Crystal  Case  Functional  Remark  Infrared intensity (per cell, field normal to the surface) [km/mol]
OH-terminated α-cristobalite SiO$_{2}$(101) with 4.9 single Si-OH groups per nm²  band of the skeletal bend at N bonded to two C, Hf and Zn (mixed with the skeletal bend at Hf bonded to three N and O; Zn-N stretch of N bonded to two C, Hf and Zn; one mode per cell) at the reacting site after the step Zn-O-H* + Hf(NMe2)4 → Zn-O-Hf(NMe2)3* + HNMe2 (earlier: ZnMe2 binds at O-H and loses Me as CH4, then H2O replaces the grafted group's Me with OH, releasing CH4), A$_{cell}$ = 1.6 nm²  r2SCAN+rVV10  not checked against measurements; the product may have lower forms  3.6